Calculated properties

Crystal & Symmetry & Case & Functional & Remark & Distance from the Se atom to its nearest neighbour, Al (charge 0) [Å] & Displacement of the Se atom from the lattice site (charge 0) [Å] \\
\hline
alpha-aluminum oxide & No. 167 & Se(O) & DD-RSH-CAM & this charge state isn't settled & 2.15 & 0.15 \\